Simulation summary

[HSE06] Li₃VS₄ (space group I4̄2m): calculated electronic band gap = 2.63 eV